Calculations on VMoN in P4/nmm with WC yield a volume per atom of 11.0 Å³/atom.